[r2SCAN meta-GGA] W2CoIr9 (No. 123): Co spin moment magnitude (with SOC) = 2.18 μ_B